Computed values

With r2SCAN meta-GGA, we obtain for Sc2O3 [R-3c] (partner: Ag(001), face: (0 1 2)) a r2SCAN work of adhesion to Ag(001) of 0.57 J/m^2, a W_ad/W_coh with Ag(001) (r2SCAN) of 0.29 and an interfacial energy with Ag(001) (r2SCAN) of 1.78 J/m^2.

Calculations on Zn3Al2S6 [R3, No. 146] with r2SCAN meta-GGA yield a r2SCAN work of adhesion to Ag(001) of 0.63 J/m^2 and a W_ad/W_coh with Ag(001) (r2SCAN) of 0.32.

With r2SCAN meta-GGA, we obtain for lanthanum copper oxyselenide (LaCuOSe) [P4/nmm, No. 129] a r2SCAN work of adhesion to Ag(001) of 0.65 J/m^2, an interfacial energy with Ag(001) (r2SCAN) of 0.95 J/m^2 and a W_ad/W_coh with Ag(001) (r2SCAN) of 0.33.